First-principles data

monoclinic hafnia in P2_1/c, monoclinic, hydrogen–sulfur defect pair (H_{i}–S_{O}), charge 0, spin 1/2, on the O site with 3 Hf at a mean 2.08 Å, about C1 symmetry / r2SCAN on HSE06 geometries (remark: this charge is never the stable one) / total spin population on the H atoms: 0.36 electrons / total spin population on the Hf atoms: 0.14 electrons / total spin population on the O atoms: 0.19 electrons / total spin population on the S atoms: 0.31 electrons
conversion of adsorbed CH3C(CH)(O)O and adsorbed oxygen into adsorbed CH3C(C)(O)O and adsorbed OH on Ir(100) / optB88-vdW//rev-vdW-DF2 (remark: the same calculation in rev-vdW-DF2 missed its lab check) / activation energy E_a (reference: reactants adsorbed separately): 0.81 eV